Computed values

crystal & system & functional & remark & initial-state Zn 1s core-level binding energy shift relative to the Zn average in the defect-free film [eV] & initial-state contribution to the Zn 1s binding energy shift, referenced to the same atom with no defect present [eV] \\
\hline
amorphous Ga-Zn mixed oxide with a molar Ga-to-Zn ratio of 1:2 & Zn atom (bonded to 4 O; 3.38 Å from the defect) at interstitial H (charge -1; as a hydroxyl; nearest metals Zn at 2.2 Å, Zn at 2.4 Å, Zn at 2.5 Å, Zn at 2.6 Å and Zn at 2.7 Å) & DFT (r2SCAN) & not checked against measurements; a learned potential made the glass; metals trap two of the electrons, and in HSE06 such forms are almost never as stable as charge +1; includes a lasting rearrangement of the glass; without the cell's charged background, about 0.2 eV higher per unit of positive charge; with the core hole its sign may differ & -0.53 & -0.31 \\
amorphous In-Zn mixed oxide with a molar In-to-Zn ratio of 1:3 & Zn atom (bonded to 4 O; 2.52 Å from the defect) at interstitial H (charge +1; as a hydroxyl; nearest metals Zn at 2.4 Å, Zn at 2.5 Å, In at 2.6 Å, In at 2.9 Å and Zn at 2.9 Å) & DFT (r2SCAN) & not checked against measurements; a learned potential made the glass; includes a lasting rearrangement of the glass; without the cell's charged background, about 0.2 eV higher per unit of positive charge; with the core hole its sign may differ & -0.09 & 0.22 \\
amorphous In-Zn mixed oxide with a molar In-to-Zn ratio of 1:5 & Zn atom (bonded to 4 O; 2.95 Å from the defect) at an O vacancy holding one H (charge +1; as H on metal; the missing O was bonded to 2 In and 1 Zn; nearest metals Zn at 2.0 Å, In at 2.1 Å, In at 2.5 Å, Zn at 2.8 Å and Zn at 3.2 Å) & DFT (r2SCAN) & not checked against measurements; a learned potential made the glass; without the cell's charged background, about 0.2 eV higher per unit of positive charge; with the core hole its sign may differ & -0.20 & 0.05 \\
amorphous Ga-Zn mixed oxide with a molar Ga-to-Zn ratio of 1:5 & Zn atom (bonded to 3 O; to 4 O without the defect; 3.59 Å from the defect) at interstitial H (charge -1; as H on metal; nearest metals Zn at 1.6 Å, Zn at 1.7 Å, Zn at 3.1 Å, Zn at 3.5 Å and Ga at 3.5 Å) & DFT (r2SCAN) & not checked against measurements; a learned potential made the glass; usually not the lowest form at this charge; includes a lasting rearrangement of the glass; without the cell's charged background, about 0.2 eV higher per unit of positive charge; with the core hole its sign may differ & 0.56 & 0.62 \\
amorphous In-Zn oxide (In:Zn = 1:2) & Zn atom (bonded to 3 O and 1 H; to 4 O without the defect; 1.77 Å from the defect) at an O vacancy with one H 2.9 Å away (charge -1; as H on metal; the missing O was bonded to 4 Zn; the metals nearest to the vacant site are Zn at 1.5 Å, Zn at 1.6 Å, Zn at 1.8 Å, Zn at 2.3 Å and Zn at 3.2 Å) & DFT (r2SCAN) & not checked against measurements; a learned potential made the glass; it may ionize in a larger cell; metals trap two of the electrons, and in HSE06 such forms are almost never as stable as charge +1; without the cell's charged background, about 0.2 eV higher per unit of positive charge; with the core hole its sign may differ & 0.60 & 0.52 \\
amorphous mixed oxide of indium, gallium and zinc in the atomic proportions 2:1:3 & Zn atom (bonded to 4 O and 1 H; to 4 O without the defect; 1.81 Å from the defect) at two interstitial H from a split H2 (charge 0; as one H on metal and a hydroxyl; the metals nearest to either H are Zn at 1.7 Å, Zn at 1.8 Å, Zn at 2.2 Å, In at 2.6 Å and In at 2.8 Å) & DFT (r2SCAN) & not checked against measurements; a learned potential made the glass; with the core hole its sign may differ & -0.22 & -0.06 \\
amorphous Ga-Zn mixed oxide with a molar Ga-to-Zn ratio of 1:1 & Zn atom (bonded to 4 O; 3.61 Å from the defect) at an O vacancy (charge +2; the missing O was bonded to 3 Ga; nearest metals Ga at 1.8 Å, Ga at 1.8 Å, Ga at 2.3 Å, Zn at 3.3 Å and Zn at 3.4 Å) & DFT (r2SCAN) & not checked against measurements; a learned potential made the glass; includes a lasting rearrangement of the glass; without the cell's charged background, about 0.2 eV higher per unit of positive charge; with the core hole its sign may differ & 0.17 & 0.16 \\
amorphous mixed oxide of indium, gallium and zinc in the atomic proportions 1:3:6 & Zn atom (bonded to 4 O; 3.49 Å from the defect) at an O vacancy holding two H (charge +2; as one H on metal and a hydroxyl; the missing O was bonded to 1 Ga and 3 Zn; nearest metals Ga at 1.6 Å, Zn at 2.1 Å, Zn at 2.1 Å, Zn at 2.6 Å and In at 3.4 Å) & DFT (r2SCAN) & not checked against measurements; a learned potential made the glass; without the cell's charged background, about 0.2 eV higher per unit of positive charge; with the core hole its sign may differ & 0.01 & 0.11 \\
amorphous Ga-Zn mixed oxide with a molar Ga-to-Zn ratio of 2:1 & Zn atom (bonded to 4 O; 3.36 Å from the defect) at interstitial H (charge -1; as a hydroxyl; nearest metals Zn at 2.3 Å, Ga at 2.5 Å, Ga at 3.1 Å, Zn at 3.4 Å and Ga at 3.4 Å) & DFT (r2SCAN) & not checked against measurements; a learned potential made the glass; metals trap two of the electrons; without the cell's charged background, about 0.2 eV higher per unit of positive charge; with the core hole its sign may differ & 0.20 & 0.16 \\
amorphous In-Zn mixed oxide with a molar In-to-Zn ratio of 2:1 & Zn atom (bonded to 4 O; 3.26 Å from the defect) at an O vacancy (charge +2; the missing O was bonded to 3 In; nearest metals In at 2.1 Å, In at 2.5 Å, In at 2.8 Å, Zn at 3.0 Å and Zn at 3.3 Å) & DFT (r2SCAN) & not checked against measurements; a learned potential made the glass; includes a lasting rearrangement of the glass; without the cell's charged background, about 0.2 eV higher per unit of positive charge; with the core hole its sign may differ & -0.32 & -0.02 \\